| Formula | Space group | Theory | Remark | Longitudinal sound speed in the polycrystalline material [km/s] | Transverse acoustic velocity v_T in polycrystalline form [km/s] | Debye temperature derived from elastic moduli [K] |
|---|---|---|---|---|---|---|
| orthorhombic Ge2Li3Rh6Si | No. 71 | DFT (PBEsol) | - | 6.097 | 3.437 | 494.7 |
| monoclinic nickel monoaluminide | No. 12 | DFT (PBEsol) | - | 6.707 | 3.613 | 525.4 |
| monoclinic NTiZnZr | No. 10 | DFT (PBEsol) | - | 5.972 | 3.264 | 445.9 |
| tetragonal ordered Cs0.5Na0.5MgAs0.75P0.25 | No. 107 | DFT (PBEsol) | - | 3.382 | 1.904 | 208.2 |
| monoclinic ordered Cs0.25Rb0.75PbI3 | No. 6 | DFT (PBEsol) | - | 2.025 | 1.082 | 103.2 |
| cubic Fe4MgTi | No. 216 | PET-OMat-S (machine-learned potential) | - | 5.866 | 3.537 | 496.3 |
| LaAu4Zn | F-43m | PET-OMAD-S (machine-learned potential) | - | 3.099 | 1.110 | 138.7 |
| monoclinic Bi2Na3SbTe6 | No. 12 | DFT (PBEsol) | doubtful: it relaxed to a cell whose proportions differ from the given one's by over 8% | 2.967 | 1.685 | 176.3 |
| cubic Cd6O8Zr | No. 225 | MACE-MPA-0 (machine-learned potential) | - | 4.917 | 2.467 | 337.8 |
| monoclinic AcLa2Na3Te6 | No. 12 | DFT (PBEsol) | - | 3.005 | 1.700 | 173.4 |
| cubic ordered Hf0.5Zr0.5Cu2 | No. 216 | MACE-MPA-0 (machine-learned potential) | - | 4.136 | 1.880 | 255.5 |
| cubic Ag3Se4V | No. 215 | PET-MAD-S 1.6+D3(BJ) (machine-learned potential) | - | 2.658 | 1.448 | 156.9 |
| cubic CaIn2Mg | No. 225 | DFT (PBEsol) | - | 3.729 | 2.046 | 233.6 |
| triclinic In2S2SeTeZn | No. 1 | DFT (PBEsol) | - | 3.418 | 1.900 | 211.1 |
| cubic AuBiCaSr | No. 216 | N12 | - | 3.021 | 1.715 | 185.1 |
| monoclinic C3Ge4Si3Sn2 | No. 8 | PET-OMat-S (machine-learned potential) | - | 5.456 | 3.079 | 386.4 |
| cubic AlPtSn | No. 216 | PET-OMat-S (machine-learned potential) | - | 3.750 | 1.450 | 179.8 |
| orthorhombic ordered ZrTiSi0.5Ge0.5 | No. 74 | DFT (PBEsol) | - | 6.049 | 3.172 | 407.7 |
| Ta2V2Si4Sb3P | I4mm | DFT (PBEsol) | - | 5.961 | 3.584 | 465.9 |
| cubic GaPtSi | No. 216 | PET-MAD-S 1.6 (machine-learned potential) | - | 4.023 | 1.497 | 198.3 |
| monoclinic C2N4NbTa4Zr | No. 8 | DFT (PBEsol) | - | 6.427 | 3.550 | 517.7 |
| tetragonal ordered Mg0.5Cd0.25Hg0.25Se | No. 82 | HISS+SOC | - | 3.858 | 1.858 | 206.6 |
| orthorhombic CuW5 | No. 65 | DFT (PBEsol) | - | 4.694 | 2.129 | 288.3 |
| cubic F6HfMg | No. 225 | PET-MAD-S 1.6 (machine-learned potential) | - | 5.628 | 3.084 | 408.6 |